Calculated properties

[r2SCAN+rVV10] otherwise clean Si(001)-2×1, band of the Ge-Si stretch of SiH bonded to Ge and two Si (mixed with the motion of the slab's own bonds; one mode per cell) at the reacting site after the step SiH2* → SiH* + H* (bridging neighbouring atoms of two dimers in one row (Si and Ge)), 2.4 nm² cell (remark: not checked against measurements; this method's intensities are noisy on Si and Ge, and weak ones by twofold or more; the product may have lower forms; less sure, as it couples to atoms that were held): infrared intensity per cell for polarization perpendicular to the surface = 0.5 km/mol
[GGA-PBEsol] (101) surface of α-cristobalite SiO2 with 4.9 Q³ silanols/nm², band of the antisymmetric Si-O stretch of O bonded to two Si (mixed with the rock of CH3 bonded to N; one mode per cell) at the reacting site after the step O-H* + SiMe2(NMe2)2 → O-SiMe(NMe2)2* + CH4, computational cell 1.6 nm² in area (remark: not checked against measurements; the product may have lower forms; rough, from few k-points): IR intensity per cell summed over both in-plane directions = 130 km/mol